Simulation summary

Within PBEsol, harmonic, Ba2SrAg3P3 [P-62m] (element: Sr) is found to have a root-mean-square displacement of Sr along one axis at 298 K by PBEsol of 0.107 Å.